[RPBE//r²SCAN+rVV10] initially clean bixbyite In2O3(111) after adsorption of 6.8 HCl/nm², reaction HCl(g) → HCl(surface, split or whole), 1.78 nm² cell (remark: not checked against measurements; a rebuilt layer, which a real surface needn't reach): cumulative average reaction energy up to this coverage, starting from zero = -1.04 eV, ΔEr averaged over the coverage interval starting at 5.1 nm⁻² and ending at this coverage = -1.28 eV
[PBEsol on rescaled r²SCAN geometries] Au (Fm-3m), free-standing 0.71 nm thick (111) film, 3 atomic layers, with 6.8 N atoms/nm² adsorbed in an ordered layer on the top face (remark: not checked against measurements): energy of adsorption per nitrogen atom from 1/2 N2, negative when bound, neglecting zero-point vibrations = 2.45 eV
[RPBE ΔSCF on r²SCAN+rVV10 geometries] bare (0001)-oriented ruthenium surface, O atom (bonded to C and Ru; O-C 1.25 Å, O-Ru 2.11 Å) of intact adsorbed Ru(acac)3, coverage 0.63 per nm² (remark: not checked against measurements; partly dissociated, with a bond stretched by over 18%): work-function-corrected O 1s binding energy shift vs. O with 2 bonded H neighbours in H2O vapour (Φ of the adsorbate-free surface added) = -4.15 eV
[rev-vdW-DF2 with HSE06 band edges] tetragonal GaAlSb2 (#115), carbon incorporated on the antimony sublattice (C_Sb), an ordered alloy, with the pure elements as reservoirs (remark: not checked against measurements): formation energy with the Fermi level at midgap = 1.56 eV, lowest-formation-energy charge state at midgap = -1 e
[LAK on r²SCAN geometries] amorphous indium gallium oxide with an atomic In:Ga ratio of 1:5, Ga atom (bonded to 4 O; 2.73 Å from the defect) at an O vacancy holding one H (charge +1; as H on metal; the missing O was bonded to 1 In and 2 Ga; nearest metals Ga at 1.6 Å, In at 2.3 Å, Ga at 2.7 Å, Ga at 2.9 Å and Ga at 3.2 Å) (remark: such values missed their lab check; a learned potential made the glass; includes a lasting rearrangement of the glass): C_Q(⁷¹Ga) = 16.6 MHz
[HSE06 ΔSCF on r²SCAN+rVV10 geometries] bare AlN(10-10), F atom (in F4Mo; bonded to Mo, and to Al of the surface; F-Mo 2.24 Å, F-surface Al 1.78 Å) of reacted MoF6 (split into F4Mo (on Al and N) and 2 × F (on Al)), coverage 1.08 per nm² (remark: its lab check passed, but had no case like this; other products may be lower): binding energy Eb of the fluorine 1s level with respect to the vacuum level of the surface without adsorbates (calibrated to one measured line) = 690.34 eV
[B3LYP-D4/C-PCM] the second transition state in the aqueous cleavage of the Ge-Ge bond of GeH2(OH)-GeH3 (a cluster model of germanium) by OH⁻ with N(CH3)4⁺, 3 further explicit waters, etchant at 1 mol/L, its parts already together, associative path; at this point: Ge-Ge breaks: length of the Ge–Ge bond to the leaving group = 3.276 Å, imaginary frequency magnitude = 56 1/cm
[LAK on r²SCAN geometries] amorphous indium gallium zinc oxide with an atomic ratio of In:Ga:Zn = 3:2:1, H atom (of a hydroxyl; nearest O at 1.019 and 1.57 Å; its O has Ga at 1.96 Å (which has 5 O), Ga at 1.98 Å (3 O), In at 2.42 Å (5 O)) at interstitial H (charge -1; as a hydroxyl; nearest metals Ga at 2.3 Å, In at 2.5 Å, Ga at 2.5 Å, In at 2.6 Å and In at 2.9 Å) (remark: such values missed their lab check, which had only other elements; a learned potential made the glass; metals trap two of the electrons, and in HSE06 such forms are almost never as stable as charge +1; includes a lasting rearrangement of the glass): C_Q (e²qQ/h) of ²H = 0.143 MHz, quadrupolar asymmetry = 0.11
[HSE06 on r²SCAN geometries] Si (Fd-3m), Cu on Si's site at the 90° Shockley partial, Burgers vector 1/6⟨112⟩, line along ⟨110⟩, glide plane (111), core structure: glide set, with the double-period reconstruction, one defect per 15.4 Å of line (remark: the same calculation in r2SCAN missed its lab check): defect–dislocation binding energy for q = -1, positive for attraction = 1.51 eV, defect–dislocation binding energy for q = +1, positive for attraction = 1.36 eV
[r²SCAN+rVV10] substrate-free HfO2 film with a thickness of 6 cation layers, cut parallel to the (100) plane of the polar Pca21 crystal, polar axis c, 1×2 cell, bare, doped with 2 Sm for Hf and 1 O vacancy per 51 Å² cell, dopants in the outermost cation layer (remark: not checked against measurements; the doped film is only metastable): average bond-vector change from doping in cation layer 1, counting from the doped side = 0.85 Å, average bond-vector change from doping in cation layer 2, counting from the doped side = 0.35 Å, average bond-vector change from doping in cation layer 3, counting from the doped side = 0.14 Å, average bond-vector change from doping in cation layer 4, counting from the doped side = 0.03 Å, average bond-vector change from doping in cation layer 5, counting from the doped side = 0.02 Å, average bond-vector change from doping in cation layer 6, counting from the doped side = 0.01 Å
[TASK] Al vacancy near the interface of Al0.5Ga0.5N strained in-plane to the GaN(0001) lattice, 3.5 Å into the Al0.5Ga0.5N from interface 2, the N face, (000-1), of GaN against Al0.5Ga0.5N, at a site bonded to 4 N (remark: one site in one model; a broken-symmetry spin state; the same calculation in HSE06 missed its lab check): defect effective U parameter centered on charge state 0 = 0.85 eV
[r²SCAN+rVV10] SiO2(101) (α-cristobalite, 4.9 single silanols/nm²), reaction O-Hf(OiPr)3* → O-HfH(OiPr)2* + Me2C=O (β-hydride elimination; following O-H* + Hf(OiPr)4 → O-Hf(OiPr)3* + iPrOH; the grafted Hf is bonded to one O and one OH of the surface), 1.63 nm² cell: post-reaction HOMO level of the slab relative to E_vac (any gaseous by-product removed) = -6.60 eV, vacuum-referenced LUMO level of the slab after the step and desorption of any gaseous product = -1.34 eV, Δμ⊥ per cell after the step vs. the surface before it (positive outward, any gas product removed) = -0.04 e Å
[B3LYP-D4/C-PCM] the first intermediate in the aqueous cleavage of the Ge-Si bond of GeH(OH)2-SiH3 (a cluster model of SiGe) by HF2⁻ with NH4⁺, 3 further explicit waters, etchant at 1 mol/L, its parts already together, associative path; at this point: adduct: r(Ge–Si_leaving) = 2.395 Å, Ge–F distance to the incoming group = 2.005 Å, ∠(new bond, bond to LG) = 91 degrees
[optB88-vdW//rev-vdW-DF2] elementary step CHCHCHCC* + O* → CCHCHCC* + OH* on Ir(100) (remark: not checked against measurements): surface reaction energy ΔE, each adsorbate in its own cell = 0.22 eV
[r²SCAN ΔSCF on r²SCAN+rVV10 geometries] bare Mo(110), F atom (bonded to Ti, and to Mo of the surface; one of 3 alike) of intact adsorbed TiF4, coverage 0.89 per nm² (remark: its lab check passed, but had no case like this): EB(F 1s) (EF = 0, calibrated to one experimental line) = 684.45 eV
[r²SCAN+rVV10] rock-salt lead monoselenide (#225), tin incorporated on the selenium sublattice (Sn_Se) (remark: a lower state may be missing; the spin is unsure): N_unpaired (q = -1) = 1, N_unpaired (q = -2) = 0.0, Sn local moment for q = -1 (PAW sphere) = 0.16 μ_B